Calculated properties

We ran HSE06+D3(BJ) on Ca4PdCuZn2 in #187 and found that its density of states within about 0.2 eV of the Fermi energy is 0.531 states/eV per atom.
We ran PBEsol+DMFT on Fe3CoMnNi in #99 and found that its maximum long-time d-shell magnetic moment in the paramagnetic phase is 2.337 μ_B and its highest instantaneous on-site magnetic moment of the d electrons is 2.631 μ_B.
When FePtPdNi in #10 is calculated with LDA, the magnetic moment is 1.08 μB/atom.
We ran MS-PBEl on V2CrB6 in #191 (remark: doubtful: it includes the strain energy of another functional's geometry) and found that its enthalpy of formation is -0.58 eV atom⁻¹.